{"formula": "Al5Fe4Nb", "sg": "No. 129", "xc": "r²SCAN", "volume [Å³/atom]": 12.5}
{"formula": "chalcopyrite BeSiAs2", "xc": "r²SCAN", "volume [Å³/atom]": 18.9}
{"formula": "half-Heusler HfRhSb", "sg": "F-43m", "xc": "rev-vdW-DF2", "volume [Å³/atom]": 20.5}
{"formula": "VThS3", "sg": "No. 62", "xc": "r²SCAN", "volume [Å³/atom]": 20.5}
{"formula": "TiFeB4", "sg": "P6/mmm", "xc": "r²SCAN", "volume [Å³/atom]": 8.0}
{"formula": "Sn2RbBr5", "sg": "No. 140", "xc": "HSEsol", "volume [Å³/atom]": 31.9}
{"formula": "IrRh2O6", "sg": "No. 136", "xc": "r²SCAN", "volume [Å³/atom]": 10.4}
{"formula": "MoLa3N5", "sg": "No. 140", "xc": "r²SCAN", "volume [Å³/atom]": 15.7}